First-principles data

Formula & Symmetry & System & Theory & Result & experiment \\
\hline
Mn7S2Te5 & R3m, No. 160 & - & MACE-MPA-0 (machine-learned potential) & Hill shear modulus 14.39 GPa; polycrystalline Young's modulus (Hill) 38.03 GPa; elastic modulus C11 55.52 GPa; elastic modulus C12 24.80 GPa; elastic modulus C13 22.76 GPa; elastic modulus C33 68.19 GPa & - \\
Re3Se2Te4 & P-6m2, No. 187 & - & r²SCAN+rVV10 & volume 24.9 Å^3/atom & - \\
K3NaNb4O12 & Im-3m & -1.2% biaxial strain in the (111) plane & r2SCAN meta-GGA & total energy per atom referenced to zero strain 4.277 meV atom⁻¹; ⟨σ∥⟩ (tension positive) -4.281 GPa & - \\
Pd6CoAl2 & Fmmm, No. 69 & - & DFT (PBEsol) & volume 13.9 Å^3/atom & - \\
Hf2OsIn & P4/mmm, No. 123 & - & DFT (PBEsol) & softest optical mode frequency at q = 0 (negative if unstable) 67.63 cm⁻¹ & - \\
NaAgIn2Se4 & Fmm2, No. 42 & - & PET-MAD-S 1.6 (machine-learned potential) & relative energy E_rel (reference: I-4 ordering) 13.12 meV atom⁻¹ & - \\
Ta3PdAu2 & P4/mmm & - & MACE-MPA-0 (machine-learned potential) & volume 17.1 Å^3/atom & - \\
NiAgCu12Ge2 & Imm2, No. 44 & under biaxial strain of -1.2% in the (001) plane & DFT (PBEsol) & volume 11.9 Å^3/atom & - \\
Na3Ca3Sb2Bi & P-62m & - & DFT (PBEsol) & Hill shear modulus 22.95 GPa; polycrystalline Young's modulus (Hill) 55.94 GPa; elastic modulus C11 59.46 GPa; elastic modulus C12 16.52 GPa; elastic modulus C13 19.43 GPa & - \\
PbO2 & C2/m, No. 12 & - & r2SCAN meta-GGA & lattice constant a 15.60 angstrom; b-axis length 3.406 angstrom; c lattice constant 5.006 angstrom; density 9.005 g cm⁻³; average nearest-neighbor distance 2.167 angstrom; interaxial angle β in the conventional cell 95.72 deg & PbO2 (plattnerite, P42/mnm): density = 9.64 g/cm³ \\
ZrAgSi & I4/mmm, No. 139 & - & r2SCAN meta-GGA & volume 17.8 Å^3/atom & - \\
AgZnF3 & Pm-3m & - & HSE06 hybrid DFT & calculated E_gap 3.74 eV & - \\